Simulation summary

| compound | symmetry | system | method | transition level ε(1+/1-) measured from the VBM [eV] | transition level ε(1+/1-) measured down from the CBM [eV] |
|---|---|---|---|---|---|
| monoclinic CuAlTeS | #9 | fluorine dopant on a tellurium site | HSE | 1.48 | 1.00 |